Computed values

When an ordered monolayer of the carboxylic acid C13H26O2 (R-COOH → RCOO* + ½ H2, R = dodecyl) on clean Ni(111) (molecules packed at 5.5 per nm², 2 to a cell) is calculated with BEEF-vdW on rev-vdW-DF2 geometries (remark: not checked against measurements; uncertain by about 0.2 μB), the change in spin moment of the ferromagnetic slab upon adsorption is 0.2 μB per molecule.

We ran r2SCAN+rVV10 on rev-vdW-DF2 geometries on an ordered monolayer of the phosphonic acid C10H6F17O3P (R-PO(OH)2 → RPO3* + H2, R = 1H,1H,2H,2H-perfluorodecyl) on clean Co(0001) (molecules packed at 3.81 per nm², 2 to a cell) (remark: not checked against measurements; uncertain by about 0.2 μB) and found that its change in spin moment of the ferromagnetic slab upon adsorption is 0.8 μB per molecule.